{"formula": "the gas-phase silylation RhCl3 + Si2H6 → Rh(SiH3)Cl2 + SiH3Cl", "xc": "PBE0-D3(BJ) on a saddle from the learned potential OrbMol-v2", "remark": "not checked against measurements; DFT didn't confirm this saddle; a ground state's spin is unsure", "transition-state electronic energy relative to the separated reactants (triplet path) [kJ/mol]": -75.0}
{"formula": "gas-phase silylation reaction MoCl5 + Si2H6 → Mo(SiH3)Cl4 + SiH3Cl", "xc": "PBE0-D3(BJ) on a saddle from the learned potential OrbMol-v2", "remark": "not checked against measurements; DFT didn't confirm this saddle", "transition-state electronic energy relative to the separated reactants (doublet path) [kJ/mol]": 44.0}
{"formula": "the gas-phase insertion CrO2Cl2 + SiH2 → CrO2(SiH2Cl)Cl", "xc": "PBE0-D3(BJ) on a saddle from the learned potential OrbMol-v2", "remark": "not checked against measurements; DFT didn't confirm this saddle", "transition-state electronic energy relative to the separated reactants (singlet path, step 1 of 2) [kJ/mol]": -102.0, "transition-state electronic energy relative to the separated reactants (singlet path, step 2 of 2) [kJ/mol]": -236.4}
{"formula": "gas-phase ligand exchange MoO2Br2 + Al(N(CH3)2)3 → MoO2(N(CH3)2)Br + Al(N(CH3)2)2Br", "xc": "r2SCAN-D4 on a saddle from the learned potential OrbMol-v2", "remark": "not checked against measurements; DFT didn't confirm this saddle", "transition-state electronic energy relative to the separated reactants (singlet path, step 2 of 2) [kJ/mol]": -102.6}
{"formula": "gas-phase reaction MoOF4 + HCOOH → MoO(HCOO)F3 + HF", "xc": "r2SCAN-D4 on a saddle from the learned potential OrbMol-v2", "remark": "not checked against measurements; DFT didn't confirm this saddle", "transition-state electronic energy relative to the separated reactants (singlet path) [kJ/mol]": -48.8}
{"formula": "gas-phase protolysis Ir(C2H4)2Cp + HCl → Ir(C2H4)2Cl + CpH", "xc": "PBE0-D3(BJ) on a saddle from the learned potential OrbMol-v2", "remark": "not checked against measurements; DFT didn't confirm this saddle", "transition-state electronic energy relative to the separated reactants (singlet path) [kJ/mol]": 90.6}
{"formula": "gas-phase formation of Nb(CH3)I4 and Al(CH3)2I from NbI5 and Al(CH3)3 via ligand exchange", "xc": "PW6B95-D3(BJ) on a saddle from the learned potential OrbMol-v2", "remark": "not checked against measurements; DFT didn't confirm this saddle", "transition-state electronic energy relative to the separated reactants (singlet path, step 1 of 2) [kJ/mol]": -52.8}
{"formula": "gas-phase formation of RhH(CO)2 and SiH3SiH2Cl from RhCl(CO)2 and Si2H6 via ligand exchange", "xc": "ωB97M-V on a saddle from the learned potential OrbMol-v2", "remark": "not checked against measurements; DFT didn't confirm this saddle", "transition-state electronic energy relative to the separated reactants (singlet path, step 1 of 2) [kJ/mol]": -81.6}
{"formula": "the gas-phase oxidative addition IrCl(CO)2 + Si2H6 → Ir(SiH3)2Cl(CO)2", "xc": "r2SCAN-D4 on a saddle from the learned potential OrbMol-v2", "remark": "not checked against measurements; DFT didn't confirm this saddle", "transition-state electronic energy relative to the separated reactants (singlet path) [kJ/mol]": -75.3}
{"formula": "Pt(CH3)2 + CH4 → PtH(CH3)3 (gas phase, oxidative addition)", "xc": "ωB97M-V on a saddle from the learned potential OrbMol-v2", "remark": "not checked against measurements; DFT didn't confirm this saddle", "transition-state electronic energy relative to the separated reactants (singlet path) [kJ/mol]": 64.2}
{"formula": "gas-phase silylation reaction NbCl5 + Si2H6 → Nb(SiH3)Cl4 + SiH3Cl", "xc": "PW6B95-D3(BJ) on a saddle from the learned potential OrbMol-v2", "remark": "not checked against measurements; DFT didn't confirm this saddle", "transition-state electronic energy relative to the separated reactants (singlet path) [kJ/mol]": 98.5}
{"formula": "gas-phase insertion pathway from MoO2I2 + SiF2 to MoO2(SiF2I)I", "xc": "ωB97M-V on a saddle from the learned potential OrbMol-v2", "remark": "not checked against measurements; DFT didn't confirm this saddle", "transition-state electronic energy relative to the separated reactants (singlet path, step 1 of 2) [kJ/mol]": -9.7, "transition-state electronic energy relative to the separated reactants (singlet path, step 2 of 2) [kJ/mol]": -54.2}
{"formula": "gas-phase ligand exchange Rh(C2H4)2(acac) + Al(CH3)3 → Rh(C2H4)2(CH3) + Al(acac)(CH3)2", "case": "acac: acetylacetonate", "xc": "ωB97M-V on a saddle from the learned potential OrbMol-v2", "remark": "not checked against measurements; DFT didn't confirm this saddle; a far lower saddle may exist", "transition-state electronic energy relative to the separated reactants (singlet path, step 1 of 2) [kJ/mol]": -72.5}
{"formula": "the gas-phase insertion TiF4 + SiF2 → Ti(SiF3)F3", "xc": "PBE0-D3(BJ) on a saddle from the learned potential OrbMol-v2", "remark": "not checked against measurements; DFT didn't confirm this saddle", "transition-state electronic energy relative to the separated reactants (singlet path) [kJ/mol]": 1.4}
{"formula": "gas-phase oxidative addition RhCp + CH4 → RhH(CH3)Cp", "xc": "ωB97M-V on a saddle from the learned potential OrbMol-v2", "remark": "not checked against measurements; DFT didn't confirm this saddle", "transition-state electronic energy relative to the separated reactants (triplet path, step 1 of 2) [kJ/mol]": 255.4}
{"formula": "gas-phase protolysis Ru(CH3)Cp(CO)2 + HCl → RuCpCl(CO)2 + CH4", "xc": "PW6B95-D3(BJ) on a saddle from the learned potential OrbMol-v2", "remark": "not checked against measurements; DFT didn't confirm this saddle", "transition-state electronic energy relative to the separated reactants (singlet path, step 2 of 2) [kJ/mol]": 53.7}
{"formula": "gas-phase oxidative addition TaHCp2 + H2 → TaH3Cp2", "xc": "PW6B95-D3(BJ) on a saddle from the learned potential OrbMol-v2", "remark": "not checked against measurements; DFT didn't confirm this saddle; strong spin-orbit coupling is left out", "transition-state electronic energy relative to the separated reactants (triplet path) [kJ/mol]": 253.8}
{"formula": "gas-phase addition reaction of CrO2Cl2 with HCl giving CrO(OH)Cl3", "xc": "ωB97M-V on a saddle from the learned potential OrbMol-v2", "remark": "not checked against measurements; DFT didn't confirm this saddle", "transition-state electronic energy relative to the separated reactants (singlet path) [kJ/mol]": 127.0}
{"formula": "oxygen-transfer redox reaction WO3(g) + CO(g) → WO2(g) + CO2(g)", "xc": "PW6B95-D3(BJ) on a saddle from the learned potential OrbMol-v2", "remark": "not checked against measurements; DFT didn't confirm this saddle", "transition-state electronic energy relative to the separated reactants (singlet path, step 2 of 2) [kJ/mol]": -4.1}
{"formula": "the gas-phase oxidative addition RhCl(PF3)2 + HI → RhHClI(PF3)2", "xc": "PBE0-D3(BJ) on a saddle from the learned potential OrbMol-v2", "remark": "not checked against measurements; DFT didn't confirm this saddle", "transition-state electronic energy relative to the separated reactants (singlet path, step 2 of 2) [kJ/mol]": -80.6}
{"formula": "abstraction reaction SiH3N(CH3)2 + O → SiH2N(CH3)2 + OH in the gas phase", "xc": "PW6B95-D3(BJ) on a saddle from the learned potential OrbMol-v2", "remark": "not checked against measurements; DFT didn't confirm this saddle", "transition-state electronic energy relative to the separated reactants (triplet path) [kJ/mol]": -22.3}
{"formula": "gas-phase oxidative addition Ir(MeCp) + CH4 → IrH(MeCp)(CH3)", "xc": "ωB97M-V on a saddle from the learned potential OrbMol-v2", "remark": "not checked against measurements; DFT didn't confirm this saddle; strong spin-orbit coupling is left out", "transition-state electronic energy relative to the separated reactants (triplet path, step 1 of 2) [kJ/mol]": -1.9}
{"formula": "the gas-phase oxidative addition Ru(tmm)(CO)2 + HI → RuH(tmm)I(CO)2", "case": "tmm: trimethylenemethane", "xc": "ωB97M-V on a saddle from the learned potential OrbMol-v2", "remark": "not checked against measurements; DFT didn't confirm this saddle", "transition-state electronic energy relative to the separated reactants (triplet path) [kJ/mol]": 115.6}
{"formula": "the gas-phase ligand exchange WF6 + SiH3N(CH3)2 → W(N(CH3)2)F5 + SiH3F", "xc": "r2SCAN-D4 on a saddle from the learned potential OrbMol-v2", "remark": "not checked against measurements; DFT didn't confirm this saddle", "transition-state electronic energy relative to the separated reactants (singlet path) [kJ/mol]": 15.2}